Calculated properties

Mn5C2 in C2/c
functional: r2SCAN meta-GGA
magnetic moment: 0.18 μB/atom